Computed values

1. tetragonal GaRbF4 (space group I-4m2): PBE CBM effective mass 0.64 m₀
2. monoclinic Zn6Cd2S7Se (space group Cm): PBEsol CBM effective mass 0.15 m₀
3. SrBaTi2O6 (space group P4/mmm): PBE CBM effective mass 0.59 m₀
4. monoclinic NbInBa4O8 (space group C2/m): r2SCAN (remark: doubtful) CBM effective mass 2.27 m₀
5. rhombohedral GaSc4N5 (space group R-3m), on the lattice of Sc4InN5: LDA (remark: doubtful: the gap is so narrow that the bands may be inverted) CBM effective mass 0.30 m₀
6. tetragonal chromium tantalate (CrTaO4) (space group I41md), +1.6% biaxial strain in the (110) plane: PBEsol (remark: doubtful) CBM effective mass 1.67 m₀
7. tetragonal Zr2GeSiO8 (space group I-4), +2% biaxial strain in the (100) plane: PBEsol CBM effective mass 1.35 m₀
8. orthorhombic Ti3HfO8 (space group Immm), +2.25% biaxial strain in the (001) plane: GFN1-xTB (tight binding) (remark: doubtful) CBM effective mass 1.43 m₀
9. cubic rubidium germanium iodide (RbGeI3) (space group Pm-3m): PBEsol (remark: doubtful: the gap is so narrow that the bands may be inverted) CBM effective mass 0.05 m₀
10. hexagonal ZnCdSe2 (space group P63mc), +3% biaxial strain in the (0001) plane, other dimensions held: PBEsol CBM effective mass 0.06 m₀
11. TiSiS4 (space group P2): PBE CBM effective mass 1.00 m₀
12. orthorhombic GeSi3O8 (space group Pmmm), +2.4% biaxial strain in the (001) plane, other dimensions held: GLLB-SC CBM effective mass 0.42 m₀
13. tetragonal silica (SiO2) (space group I-4m2), -0.75% biaxial strain in the (100) plane: PBEsol CBM effective mass 0.64 m₀; vs measured: SiO2 (amorphous): electron mass = 0.5 m_e (film, tunnelling effective mass, thermally grown thin oxide, Fowler-Nordheim tunnelling)
14. trigonal ScLaTe3 (space group P3m1): LDA CBM effective mass 1.77 m₀
15. monoclinic NbTaY6O14 (space group C2/m), +1.5% biaxial strain in the (010) plane, other dimensions held: r2SCAN (remark: doubtful) CBM effective mass 2.54 m₀
16. MgZn2O3 (space group P3m1), -1.2% biaxial strain in the (0001) plane: PBEsol CBM effective mass 0.22 m₀
17. monoclinic Mg2GeSnN4 (space group Pc), -1% biaxial strain in the (001) plane: PBEsol CBM effective mass 0.19 m₀
18. Ba2Sr2MoRuO8 (space group Amm2), +2% biaxial strain in the (001) plane, other dimensions held: PBE (remark: doubtful: the gap is so narrow that the bands may be inverted) CBM effective mass 0.71 m₀
19. NaAuBr2 (space group R-3m), at 2 GPa: r2SCAN CBM effective mass 0.27 m₀
20. tetragonal HfZr3O8 (space group P4/mmm), at 3 GPa: r2SCAN CBM effective mass 0.89 m₀
21. orthorhombic Zn2Hg2CdS5 (space group Imm2): LDA CBM effective mass 0.06 m₀
22. orthorhombic CSi2O6 (space group C222): PBE CBM effective mass 0.55 m₀
23. tetragonal TiHfSrBaO6 (space group P4/nmm), -2.25% biaxial strain in the (001) plane: LDA (remark: doubtful) CBM effective mass 0.59 m₀
24. trigonal In4Te2SeS (space group P3m1): SCAN (remark: doubtful: the gap is so narrow that the bands may be inverted) CBM effective mass 0.07 m₀